First-principles data

At the PBE0-D3(BJ) level, the gas-phase reaction Ir(thd)3 → Ir(thd)2 + thd (thd: 2,2,6,6-tetramethyl-3,5-heptanedionato) shows a reactant Ir-O distance to the leaving group of 1.994 angstrom, a total Wiberg-Mayer bond order to the dissociating ligand of 0.89, a sum of Bader atomic charges over the leaving ligand in the reactant of -0.56 e and an electronic dissociation energy to frozen fragments of 576 kJ mol⁻¹.

At the PBE0-D3(BJ) level, the gas-phase reaction Ir(hfac)3 → Ir(hfac)2 + hfac (hfac: hexafluoroacetylacetonato) shows a reactant Ir-O distance to the leaving group of 1.995 angstrom, a total Wiberg-Mayer bond order to the dissociating ligand of 0.89, a sum of Bader atomic charges over the leaving ligand in the reactant of -0.57 e and an electronic dissociation energy to frozen fragments of 552 kJ mol⁻¹.

According to PBE0-D3(BJ), the gas-phase reaction Ir(OAc)3 → Ir(OAc)2 + OAc has a reactant Ir-O distance to the leaving group of 2.060 angstrom, a total Wiberg-Mayer bond order to the dissociating ligand of 0.86, a sum of Bader atomic charges over the leaving ligand in the reactant of -0.49 e and an electronic dissociation energy to frozen fragments of 494 kJ mol⁻¹.